Calculated properties

## α-aluminium oxide in No. 167, Zr–C complex (Zr_{Al}–C_{O}), minimum-energy configuration at every charge state
DD-r2SCAN results
remark: not checked against measurements
transition level above valence band (+1/0): 3.80 eV
pressure coefficient of the transition level's height above the valence band (+1/0): 3 meV/GPa
pressure coefficient of the transition level's depth below the conduction band (+1/0): 47 meV/GPa

## a-SiOₓ with x = 1.5 and one extra W atom, energetically preferred site of each cell, arithmetic mean over cells
r2SCAN+rVV10 on r2SCAN geometries results
remark: not checked against measurements; the glass is a bond-switching model; inside a band
transition level above valence band (+2/+1): -0.01 eV

## HfZrO4 in Pc, C on O's site, on the O site with 2 Hf + 2 Zr neighbours at a mean 2.19 Å, net spin 0 μB at charge +2 and 1 μB at charge +1, in a metastable form at charge +2
DD-r2SCAN results
remark: one charge is never the lowest (negative U)
transition level above valence band (+2/+1): 3.03 eV
transition level below conduction band (+2/+1): 3.30 eV

## gallium monoarsenide (GaAs), Cl on the As site (Cl_{As}), net magnetization 0 μB (q = +2), 1 μB (q = +1)
HISS results
remark: one charge is never the lowest (negative U); this method missed its lab check
transition level above valence band (+2/+1): 1.47 eV
transition level below conduction band (+2/+1): 0.25 eV